DFT results

## Tl$_{2}$Hg$_{3}$Se$_{4}$ (C2/c, no. 15)
BLYP results
remark: it relaxed far from the starting structure
ΔE$_{f}$: -0.2 eV atom⁻¹

## LiBa$_{4}$Ga$_{5}$Se$_{12}$ (P-42$_{1}$c, no. 114), on the r2SCAN+rVV10 structure
HSE06 with spin-orbit coupling results
calculated minimum vertical gap between the valence and conduction bands: 2.80 eV